First-principles data

Formula, Space group, System, Functional, Nearest-neighbor distance averaged over all atoms [Å], Film thickness (nucleus to nucleus) [Å], Separation of the closest pair of atoms [Å]
Sc6SiTe5, C2/m, "(010) surface, 6.1 Å film", DFT-r2SCAN, 2.732, 4.363, 2.532
Al8Ir2V(001) surface, "Immm, No. 71", 16.6 Å film, DFT-r2SCAN, 2.553, 15.14, 2.455